AgAu₂CoIn₂ (P-4m2); HSE (remark: not the ground state); electronic DOS in a window of about ±0.2 eV centered on the Fermi energy 0.345 states/eV per atom; spin polarization near E_F -8.58 %; C11 67.99 GPa; C12 84.29 GPa; C13 76.35 GPa; C33 102.7 GPa
wurtzite AlAs (P6₃mc), ε = -3.6% along [0001], all other strain components zero; PET-OMat-S (machine-learned potential); strain energy E_s 13.91 meV atom⁻¹; longitudinal stress in uniaxial tension (+) or compression (−) -5.375 GPa
LaPd2Al (P63/mmc); SCAN; volume per atom 20.5 Å³/atom
Cs₂KRbS₂ (P-4m2); r²SCAN (remark: without LO-TO splitting); highest optical phonon frequency at Γ 179 cm-1